DFT results

According to evGW0 from r2SCAN, BeTe in F-43m has a least direct gap by evGW0 of 5.16 eV. When BeTe (F-43m) is measured, the smallest direct gap is 4.1 eV (zinc blende, 300 K, optical reflection). According to evGW0 from r2SCAN, AgAl3As2Te2 in P-4m2 has a least direct gap by evGW0 of 2.07 eV. According to evGW0 from r2SCAN, Al3N4Y in Cm has a least direct gap by evGW0 of 4.84 eV. According to evGW0 from r2SCAN, Al2C3N6 in R-3c has a least direct gap by evGW0 of 5.84 eV. At the evGW0 from r2SCAN level, Cd2O3Sr in Immm shows a least direct gap by evGW0 of 2.27 eV. According to evGW0 from r2SCAN, Mg2ZnAs2 in P3m1 has a least direct gap by evGW0 of 1.69 eV. According to evGW0 from r2SCAN, CdSiP2 in I-42d has a least direct gap by evGW0 of 2.19 eV. Experimentally, it has a smallest direct gap of 2.75 eV (chalcopyrite, 300 K, electroreflectance). According to evGW0 from r2SCAN, Hg2ZnS3 in Cmc21 has a least direct gap by evGW0 of 1.43 eV. At the evGW0 from r2SCAN level, InAlN2 in Pmc21 shows a least direct gap by evGW0 of 2.94 eV. Measurements on Al0.5In0.5N (alloy, wurtzite, P63mc) find an optical gap of 2.56 eV (film, sputtered on sapphire, degenerate n-type 10^20-10^21 cm-3, Burstein-Moss shifted).